DFT results

With harmonic transition-state theory on RPBE//rev-vdW-DF2, we obtain for RhH(PF₃)₄(a) → RhH(PF₃)₃(a) + PF₃(a) on Rh(111) precovered with 5.7 × 10¹⁴ CO/cm² (periodic surface cell of 1.57 square nanometres) (remark: may be too fast, as any rise to the separated fragments isn't counted; the reactant is unbound in this method, so this means little) a log10 of the forward rate constant in s⁻¹ at 200 °C of 12.1, a log10 of the forward rate constant in s⁻¹ at 300 °C of 12.2 and a log10 of the forward rate constant in s⁻¹ at 400 °C of 12.3.